{"formula": "amorphous InGaZnO4 with 6.9 OH per 100 Å² of surface", "case": "reaction [C6H6N]* + MoO2Cl2 → Cl* + [C6H6N]MoO2Cl at a full inhibitor layer of aniline (bound by aniline + OH* → C6H6N* + H2O; 4.3 per nm²), less one molecule per cell,, 1.16 nm² supercell", "xc": "optB88-vdW//r²SCAN+rVV10", "remark": "not checked against measurements; an unconfirmed saddle; one patch of a glass that a learned potential made; the slab has a lower form", "transition-state energy (relative to the separated reactants) [eV]": -0.20, "activation barrier (from the adsorbed state) [eV]": 0.90}
{"formula": "interstitial hydrogen in amorphous indium gallium zinc oxide (In:Ga:Zn = 1:4:1)", "case": "sample-averaged value", "xc": "DD-PBE0", "remark": "a learned potential made the glass; the activation energy is too high, to judge by measurements", "long-range migration barrier from the deepest site (charge +1) [eV]": 1.49}
{"formula": "the transition state of the gas-phase abstraction RuCl4 + SiH3 → RuCl3 + SiH3Cl", "case": "quartet path", "xc": "ωB97X-D3(BJ)", "Ru-Cl distance (breaking bond) [Å]": 2.30, "Ru-Cl Mayer bond order (breaking bond)": 0.82, "Si-Cl distance (forming bond) [Å]": 2.55, "Si-Cl Mayer bond order (forming bond)": 0.37}
{"formula": "silicon", "sg": "#227", "case": "(100) cleavage through a layer of substitutional As on Si sites, arsenic sheet concentration 1.69/nm², equivalent to 1 in every 4 primitive planar cells, neutral supercell, to be split at an interlayer distance of 1.36 Å, As in the still intact crystal", "xc": "r2SCAN", "Bader charge of As [e]": -1.08, "shortest As-Si distance [Å]": 2.426, "expansion normal to the sheet [Å]": -0.01}
{"formula": "amorphous oxide with a metal composition of In:Ga:Zn = 4:1:1", "case": "12 O atoms (those within 4 Å of the defect) at an O vacancy (charge 0; the missing O was bonded to 4 In; nearest metals In at 1.6 Å, In at 2.0 Å, In at 2.2 Å, In at 2.6 Å and Ga at 3.7 Å)", "xc": "r2SCAN", "remark": "not checked against measurements; a learned potential made the glass; it may ionize in a larger cell", "mean initial-state O 1s binding-energy shift (relative to the same atoms without the defect) [eV]": 0.21}
{"formula": "ruthenium", "sg": "#194", "case": "substrate-free layer, 0.23 nm thick, parallel to the (10-10) plane, 2 atomic planes, top and bottom Ru-terminated and truncated 0.78 Å above the next plane, [0001] transport at 300 K", "xc": "r2SCAN", "remark": "not checked against measurements; the relaxation wasn't fully converged; magnetic here, unlike the bulk, perhaps spuriously", "ballistic conductance per width [G₀/nm]": 5.31, "ballistic conductance per cross-sectional area [×10¹⁵ S/m²]": 1.75, "ratio to the bulk's ballistic conductance per area": 1.04, "ratio to the bulk's conductivity (at the same constant relaxation time)": 0.649, "share of the ballistic conductance in the majority spin channel [%]": 41}
{"formula": "bare AlN(10-10)", "case": "band of the Mo-N stretch of N bonded to two Al and Mo (one mode per cell) at the reacting site after the step MoO2Cl2 → MoO2Cl* + Cl*, cell area 0.9 nm²", "xc": "PBEsol", "remark": "the product may have lower forms", "harmonic wavenumber [cm-1]": 893}
{"formula": "gas-phase dissociation Zr(MeCp)2(OMe)⁺ → Zr(MeCp)(OMe) + MeCp⁺", "xc": "ωB97M-V//ωB97X-D3(BJ)", "remark": "not checked against measurements; a ground state's spin is unsure", "dissociation energy at 0 K [eV]": 7.09}
{"formula": "Hf0.5Zr0.5O2 in the tetragonal P42/nmc structure with Ca replacing 3.12% of the cations, charge-balanced by vacancies on 1.56% of the O sites", "case": "epitaxially strained to the (111) plane of the polar phase at -2% biaxial strain, in its own lowest-energy orientation, single Zr16Hf15CaO63 SQS", "xc": "r²SCAN+rVV10", "remark": "not checked against measurements; the tetragonal cell is distorted, and is tetragonal only on average", "calculated band gap (counting any defect levels) [eV]": 4.38}
{"formula": "wurtzite Al0.83Sc0.17N with In on 2.08% of the cation sites", "case": "stress-free, one quasi-random Al39Sc8InN48 cell", "xc": "LDA", "static permittivity perpendicular to c (at fixed strain)": 9.03, "static permittivity along c (at fixed strain)": 11.32}
{"formula": "the gas-phase dissociative electron attachment e⁻ + Mn(OH) → Mn + OH⁻", "xc": "CCSD(T)//ωB97X-D3(BJ)", "remark": "not checked against measurements", "thermochemical threshold energy at 0 K [eV]": 1.57}
{"formula": "surface reaction RhCl(PF3)2(ads) + Al(ads) → Rh(PF3)2(ads) + AlCl(ads) on Rh(111)", "xc": "optB88-vdW//rev-vdW-DF2", "remark": "this method puts whole depositions too far uphill", "reaction energy (each species adsorbed separately) [eV]": -0.64}